Simulation summary

Within HSE06@PBE, a nanosheet of Mo$_2$S$_3$Se (-1.2% in-plane biaxial strain) is found to have a computed band-gap energy of 2.21 eV.

Within PBE+D3(BJ), Bi$_2$SbSe$_3$ in P3m1, no. 156 (+1% biaxial strain parallel to (0001)) is found to have a perpendicular strain ε$_⊥$ along the (0001) normal of -1.135 %.

BAlAsBi in P3m1, no. 156 was studied in PET-OMat-S (machine-learned potential), where its frequency of the lowest Γ-point optical mode (negative values denote imaginary frequencies) equals 42.39 cm⁻¹.

Within SevenNet-0 (machine-learned potential), L10 PtNi (at a pressure of 4 GPa) is found to have a frequency of the lowest Γ-point optical mode (negative values denote imaginary frequencies) of 144.6 cm⁻¹.

PbCdSe$_2$ in Pmn2$_1$, no. 31 was studied in GGA-PBEsol, where its conduction-band effective mass equals 1.17 mₑ.

ZrMnAu in C2/m, no. 12 was studied in GGA-PBEsol, where its net spin moment equals 0.96 μB per atom.

Within r²SCAN, ZnPtO$_3$ in Cmcm, no. 63 (at a pressure of 2 GPa) is found to have a conduction-band effective mass of 0.92 mₑ.

Within GGA-PBEsol, rutile vanadium dioxide in P4$_2$/mnm, no. 136 (uniaxial [001] strain of -1%) is found to have a length of lattice vector a of 4.567 angstrom, a lattice constant c of 2.788 angstrom, a crystallographic density D$_x$ of 4.738 g/cm3, an average nearest-neighbor distance ⟨d$_{NN}$⟩ of 1.908 angstrom, a shortest center-to-vertex distance in the O coordination polyhedron of 1.908 angstrom and a maximum first-shell bond length around oxygen of 1.926 angstrom. Experimentally, unstrained VO2 (rutile, P42/mnm) has a = 4.54 Å (X-ray diffraction). Experimentally, unstrained VO2 (tetragonal, P42/mnm) has a density of 4.65 g/cm³ (theoretical density).